Formula & Theory & Distance to the closest C atom at the transition state for the easiest surface hop [Å] & h_TS of the easiest hop (zero at the clean surface's outermost atom) [Å] & Atoms-in-molecules (AIM) charge at the saddle point of the minimum-barrier hop [e] & Adatom spin moment magnitude (Hirshfeld) at the lowest-barrier hopping saddle point [Bohr magnetons] \\
\hline
Ag/TiC(100) (single adatom, bare surface) & r2SCAN+rVV10 & 2.46 & 2.01 & 0.23 & 0.00 \\
Pt single adatom on graphene, 1.5% biaxial stretch & r2SCAN+rVV10 & 2.01 & 2.10 & 0.05 & 0.00 \\